Q: What does r²SCAN give for Cd2OS (space group Cmc21) (T/K = 300)?
A: The κ_lat (a axis) is 3.6 W/m-K, the lattice thermal conductivity κl in the b direction is 2.5 W/m-K and the phonon thermal conductivity parallel to c is 3.2 W/m-K.

Task: estimate the r2SCAN+rVV10 result for In2ZnSe2S2 (space group P1) (T/K = 600).
Answer: κL 2.7 W/m-K, isotopically pure κph 2.8 W/m-K, phonon thermal conductivity for a grain size of 100 nm 1.8 W/m-K, lattice thermal diffusivity αL 1.7 mm²/s, volumetric heat capacity at constant volume 1.61 MJ/(m³ K) and anharmonic phonon linewidth as a percentage of phonon frequency (weighted by heat capacity) 3.1